* lone Cs atom on free-standing graphene with a N–O alternately co-doped double vacancy (4 rim atoms substituted), where it lands: r2SCAN+rVV10 Bader charge of Cs 0.90 e, Cs magnetic moment (Hirshfeld) 0.00 μB, net magnetic moment (spin) 0.0 μB, shortest Cs-N distance 2.94 Å, shortest Cs-O distance 2.98 Å
* single Cs atom on free-standing monolayer 1H-TaS2 with one S of the top layer substituted by O, where it lands from below: rev-vdW-DF2 Bader charge of Cs 0.89 e, Cs magnetic moment (Hirshfeld) 0.00 μB, net magnetic moment (spin) 0.0 μB, shortest Cs-S distance 3.31 Å